{"formula": "full-Heusler PbPd2Sc", "case": "(110) face", "xc": "r2SCAN+rVV10", "surface energy per unit area [J/m2]": 1.28}
{"formula": "NiAs-type BiRh", "sg": "P6_3/mmc", "case": "(10-10) face", "xc": "DFT-PBE", "surface energy per unit area [J/m2]": 0.74}
{"formula": "tetragonal Ni2SrB2", "sg": "I4/mmm", "case": "(103) face, non-spin-polarized", "xc": "DFT (r2SCAN)", "surface energy per unit area [J/m2]": 1.32}
{"formula": "half-Heusler BiPdY", "case": "(100) face", "xc": "r2SCAN+rVV10", "surface energy per unit area [J/m2]": 1.23}
{"formula": "trigonal Al4PtCaSi2", "sg": "P-3m1", "case": "(0001) face, alternative termination", "xc": "DFT (r2SCAN)", "surface energy per unit area [J/m2]": 1.24}
{"formula": "cubic AlAg2Sc", "sg": "Fm-3m", "case": "(110) face", "xc": "DFT-PBE", "surface energy per unit area [J/m2]": 1.16}
{"formula": "CsAc2Ag5Au", "sg": "P-6m2", "case": "(0001) surface", "xc": "DFT (r2SCAN)", "surface energy per unit area [J/m2]": 0.30}
{"formula": "ThFe2Si2", "sg": "I4/mmm", "case": "(001) surface, no spin", "xc": "DFT (r2SCAN)", "surface energy per unit area [J/m2]": 1.71}
{"formula": "cubic ZnSc3O", "sg": "Pm-3m", "case": "(100) face", "xc": "DFT (r2SCAN)", "surface energy per unit area [J/m2]": 1.38}
{"formula": "tetragonal Rh4Ta13Lu3", "sg": "P4/mmm", "case": "(001) face", "xc": "DFT (r2SCAN)", "surface energy per unit area [J/m2]": 1.85}
{"formula": "cubic Au2LaBa", "sg": "Fm-3m", "case": "(110) face", "xc": "DFT-PBE", "surface energy per unit area [J/m2]": 0.44}
{"formula": "orthorhombic MoCe2N3", "sg": "Immm", "case": "(001) face", "xc": "r2SCAN+rVV10", "surface energy per unit area [J/m2]": 1.75}